Crystal  Space group  Method  Theoretical bandgap energy [eV]
RhFe₄Zr₅  #123  HSE03  0.00